{"compound": "alpha-copper indium diselenide", "system": "Au_{Cu}, 1 in 8", "method": "LDA", "remark": "doubtful: it includes the strain energy of another functional's geometry", "substitutional energy [eV]": 0.72}
{"compound": "SrSeO3 (strontium selenite)", "space_group": "No. 11", "system": "(100) facet, 12.6 Å film", "method": "HSE06", "calculated lowest direct bandgap [eV]": 5.279}
{"compound": "Ti5As2S", "space_group": "No. 55", "system": "P_{S}, 1 in 4", "method": "r2SCAN", "substitutional energy [eV]": 0.26}
{"compound": "VRu4Ge3", "space_group": "No. 139", "system": "(100) facet, 4.2 Å film", "method": "r2SCAN", "avg. NN distance rNN [Å]": 2.461, "slab thickness between the outermost nuclei [Å]": 2.749, "shortest interatomic distance [Å]": 2.371}
{"compound": "Sc5GeS4", "space_group": "No. 87", "system": "(100) facet, 8.2 Å film", "method": "r2SCAN+D3(BJ)-ATM", "average DOS within approximately ±0.2 eV of the Fermi level [states/eV per atom]": 0.438}
{"compound": "Pd4NiAlP", "space_group": "P4/mmm", "system": "neutral Ni vacancy, 28-atom cell, from the pure elements", "method": "HSE06", "remark": "doubtful: it includes the strain energy of another functional's geometry", "E_form [eV]": 0.93}
{"compound": "SrAu4Sb", "space_group": "F-43m", "system": "neutral O interstitial, 24-atom cell, from the pure elements", "method": "OFR2", "remark": "doubtful: it includes the strain energy of another functional's geometry", "E_form [eV]": -1.41}
{"compound": "Pt3Pd7", "space_group": "P-1", "system": "Cu substituting for Pd (site 1 of 4), 1 in 21", "method": "r2SCAN", "substitutional energy [eV]": -0.30}
{"compound": "Hf4Se7Te", "space_group": "No. 156", "system": "Cl_{Se} (site 2 of 7), 14.3% Cl", "method": "r2SCAN", "average DOS within approximately ±0.4 eV of the Fermi level [states/eV per atom]": 0.250}
{"compound": "LaCu2GaSn", "space_group": "No. 129", "system": "(100) facet, 8.7 Å film", "method": "HISS", "average DOS within approximately ±0.2 eV of the Fermi level [states/eV per atom]": 0.507}
{"compound": "PdCo2NiGe2", "space_group": "No. 156", "system": "Mn_{Ni}, 1 in 6", "method": "PBEsol", "remark": "doubtful", "total spin magnetic moment of the cell [μ_B]": 6.084}
{"compound": "Nb2Cr3Al", "space_group": "No. 166", "system": "neutral Al_{Nb}, 24-atom cell, from the pure elements", "method": "TM", "remark": "doubtful: it includes the strain energy of another functional's geometry", "E_form [eV]": 0.90}